Calculated properties

r²SCAN predicts that the (110) face of tetragonal Ir2Si (space group P4/nmm) (remark: perhaps lowered by a distortion) has a specific surface energy of 1.54 J m⁻².